First-principles data

C15Co16GeO48 (R32, rhombohedral) by r²SCAN+U => largest atomic moment 2.65 μB, magnetisation 0.00 T, lead of parallel spins over the best other order -8 meV per magnetic atom
F32Ni3SnY8 (C2/m, monoclinic) by r²SCAN+U (remark: the magnetic order is undecided) => largest atomic moment 1.75 μB, magnetisation 0.04 T, lead of parallel spins over the best other order 0.0 meV per magnetic atom
Sc5Te4 (I4/m, tetragonal) by r2SCAN (remark: the magnetic order is undecided) => largest atomic moment 0.63 μB, magnetisation 0.20 T, size of the spin polarisation at Fermi level 31 %, lead of parallel spins over the best other order 2 meV per magnetic atom
Al2MnSi (P63/mmc, hexagonal) by r2SCAN => largest atomic moment 0.81 μB, magnetisation 0.00 T, size of the spin polarisation at Fermi level 0.00 %, lead of parallel spins over the best other order -12 meV per magnetic atom
BSc6 (P-31m, trigonal) by r2SCAN => largest atomic moment 0.20 μB, magnetisation 0.00 T, size of the spin polarisation at Fermi level 0.00 %, lead of parallel spins over the best other order -14 meV per magnetic atom
CrDy3O6 (R-3, rhombohedral) by r2SCAN (remark: 4f moments left out; the magnetic order is undecided) => largest atomic moment 2.49 μB, magnetisation 0.00 T, lead of parallel spins over the best other order 0.0 meV per magnetic atom
Co4Ga3Ti (Im-3m, cubic) by r2SCAN => largest atomic moment 0.88 μB, magnetisation 0.00 T, size of the spin polarisation at Fermi level 0.00 %
YMgGe (P-62m) by r2SCAN => largest atomic moment 0.27 μB, magnetisation 0.16 T, size of the spin polarisation at Fermi level 11 %
NiAs-type SbTi by r2SCAN (remark: the magnetic order is undecided) => largest atomic moment 0.31 μB, magnetisation 0.00 T, size of the spin polarisation at Fermi level 0.00 %, lead of parallel spins over the best other order -2 meV per magnetic atom
Mn31N32Nb (I4/mmm, tetragonal) by r2SCAN => largest atomic moment 3.48 μB, magnetisation 0.08 T, size of the spin polarisation at Fermi level 6 %, lead of parallel spins over the best other order -108.7 meV per magnetic atom
GeMn7N2 (P4/mmm, tetragonal) by r2SCAN => largest atomic moment 4.07 μB, magnetisation 0.24 T, size of the spin polarisation at Fermi level 18 %, lead of parallel spins over the best other order -120 meV per magnetic atom
BiCdMn (P4/nmm, tetragonal) by r2SCAN => largest atomic moment 4.14 μB, magnetisation 0.00 T, size of the spin polarisation at Fermi level 0.00 %, lead of parallel spins over the best other order -16 meV per magnetic atom